Simulation summary

formula  case  method  remark  result
near-interface oxygen vacancy in a-Al2O3/a-InGaZn4O7  distance to interface 1 = 2.2 Å, in a-InGaZn4O7, Zn coordination number 4  hybrid DFT (HSE06)  one site in one model; a metastable level; the glass itself may hold the carrier; a lower structure may be missing; this method missed its lab check; includes rebonding  vertical level above valence band of amorphous InGaZn4O7 (charge +1 to +2) 0.75 eV; relaxation energy after the vertical transition (charge +1 to +2) 1.46 eV; mass-weighted displacement ΔQ between the charge states (+2/+1) 7.6 amu^½ Å
cubic diamond (C)  substitutional Sc atom, 1E20 defects/cc, defect charge -1, free-carrier scattering off  HSE06 (partly with r²SCAN force constants) + T-matrix and Boltzmann transport  the same calculation in r2SCAN missed its lab check on dopants that give free carriers; from a small supercell, whose images affect the defect strongly  mean phonon-defect scattering rate (4 THz) 84 ns⁻¹; mean phonon-defect scattering rate (6 THz) 52 ns⁻¹; mean phonon-defect scattering rate (8 THz) 34 ns⁻¹; mean phonon-defect scattering rate (12 THz) 86 ns⁻¹; mean phonon-defect scattering rate (16 THz) 190 ns⁻¹; mean phonon-defect scattering rate (24 THz) 130 ns⁻¹
amorphous indium zinc oxide with an atomic In:Zn ratio of 1:1  O atom (bonded to 3 In and 1 Zn; 2.66 Å from the defect) at interstitial H (charge -1; as a hydroxyl; nearest metals Zn at 2.2 Å, Zn at 2.4 Å, In at 2.6 Å, In at 2.6 Å and In at 2.7 Å)  LAK on r²SCAN geometries  such values missed their lab check; a learned potential made the glass; metals trap two of the electrons, and in HSE06 such forms are almost never as stable as charge +1; includes a lasting rearrangement of the glass  quadrupole coupling C_Q of ¹⁷O -1.59 MHz
tetragonal (P42/nmc) Hf0.5Zr0.5O2 with uncompensated O vacancies on 1.56% of the O sites  in-plane lattice fixed to the polar phase's (001) plane at -2% biaxial strain, most stable orientation of this phase, one Hf16Zr16O63 special quasirandom structure  DFT-LDA  the same calculation in r2SCAN+rVV10 missed its lab check; functionals disagree widely  mean static permittivity (at fixed strain) 46.3; static permittivity normal to the film (at fixed strain, with its fourfold axis along the film's normal) 19.0; lowest principal static permittivity (at fixed strain) 19.0; middle principal static permittivity (at fixed strain) 52.6; highest principal static permittivity (at fixed strain) 67.3